First-principles data

Crystal & System & Theory & Remark & Result \\
\hline
polar Pca2₁ phase of HfO$_2$ with 3.12 cat.% Y and 3.12 cat.% V & fully relaxed, one Hf$_{30}$YVO$_{64}$ special quasirandom structure (SQS), single-domain, x_1 along the long axis and x_3 along P, with P referenced to fluorite & LDA & not checked against measurements & second-order elastic constant C11 317 GPa; second-order elastic constant C22 371 GPa; second-order elastic constant C33 360 GPa; second-order elastic constant C23 106 GPa; second-order elastic constant C13 77 GPa; second-order elastic constant C12 108 GPa \\
polar orthorhombic (Pca21) Hf$_{0.25}$Zr$_{0.75}$O$_2$ with Ti on 6.25% of the cation sites & fully relaxed, one Zr$_{23}$Hf$_7$Ti$_2$O$_{64}$ special quasirandom structure (SQS), single-domain, x_1 along the long axis and x_3 along P, with P referenced to fluorite & r2SCAN+rVV10 & not checked against measurements & second-order elastic constant C11 334 GPa; second-order elastic constant C22 381 GPa; second-order elastic constant C33 372 GPa; second-order elastic constant C23 116 GPa; second-order elastic constant C13 87 GPa; second-order elastic constant C12 122 GPa \\
wurtzite GaN with Zn on 8.33% of the cation sites and Hf on 8.33% of the cation sites & (0001) film at +2% biaxial strain, one quasi-random Ga40Zn4Hf4N48 cell, single domain & PBEsol & not checked against measurements & second-order elastic constant C11 285 GPa; second-order elastic constant C12 105 GPa; second-order elastic constant C13 94 GPa; second-order elastic constant C33 282 GPa; second-order elastic constant C44 85 GPa \\
wurtzite GaN with Sr on 8.33% of the cation sites and Hf on 8.33% of the cation sites & stress-free, one quasi-random Ga40Sr4Hf4N48 cell, single domain & PBEsol & not checked against measurements & second-order elastic constant C11 272 GPa; second-order elastic constant C12 123 GPa; second-order elastic constant C13 100 GPa; second-order elastic constant C33 280 GPa; second-order elastic constant C44 73 GPa \\
polar orthorhombic (Pca21) HfO2 with Mg on 6.25% of the cation sites and Mo on 6.25% of the cation sites & stress-free, one quasi-random Hf28Mg2Mo2O64 cell, single domain, axis 1 the long one and 3 along the polarization as counted from fluorite & HSE06 & not checked against measurements & second-order elastic constant C11 265 GPa; second-order elastic constant C22 378 GPa; second-order elastic constant C33 379 GPa; second-order elastic constant C23 113 GPa; second-order elastic constant C13 61 GPa; second-order elastic constant C12 95 GPa \\
La–Sc co-doped polar o-phase ZrO$_2$ (Pca2_1) with La on 6.25% and Sc on 6.25% of cation sites, compensated by vacancies on 3.12% of O sites & fully relaxed, one Zr$_{28}$La$_2$Sc$_2$O$_{62}$ special quasirandom structure (SQS), single-domain, x_1 along the long axis and x_3 along P, with P referenced to fluorite & PBEsol & not checked against measurements; a more distorted form of the stress-free polar phase is lower & second-order elastic constant C11 322 GPa; second-order elastic constant C22 339 GPa; second-order elastic constant C33 346 GPa; second-order elastic constant C23 123 GPa; second-order elastic constant C13 112 GPa; second-order elastic constant C12 134 GPa \\
polar orthorhombic (Pca21) HfO2 with Al on 3.12% of the cation sites and P on 3.12% of the cation sites & stress-free, one quasi-random Hf30AlPO64 cell, single domain, axis 1 the long one and 3 along the polarization as counted from fluorite & PBEsol & not checked against measurements; a more distorted form of the stress-free polar phase is lower & second-order elastic constant C11 323 GPa; second-order elastic constant C22 355 GPa; second-order elastic constant C33 364 GPa; second-order elastic constant C23 127 GPa; second-order elastic constant C13 105 GPa; second-order elastic constant C12 124 GPa \\
Al/H co-substituted polar orthorhombic HfO$_2$, Al at 3.12% of the cation sublattice and H at 1.56% of the anion sublattice & fully relaxed, one Hf$_{31}$AlO$_{63}$H special quasirandom structure (SQS), single-domain, x_1 along the long axis and x_3 along P, with P referenced to fluorite & HSE06 & not checked against measurements & second-order elastic constant C11 358 GPa; second-order elastic constant C22 410 GPa; second-order elastic constant C33 404 GPa; second-order elastic constant C23 130 GPa; second-order elastic constant C13 101 GPa; second-order elastic constant C12 135 GPa \\
wurtzite ZnO with 25% Mn on the cation sublattice & stress-free, Zn$_{36}$Mn$_{12}$O$_{48}$ SQS supercell, one configuration, monodomain & HSE06 & not checked against measurements; an electronic state is unsure & second-order elastic constant C11 197 GPa; second-order elastic constant C12 118 GPa; second-order elastic constant C13 105 GPa; second-order elastic constant C33 197 GPa; second-order elastic constant C44 38 GPa \\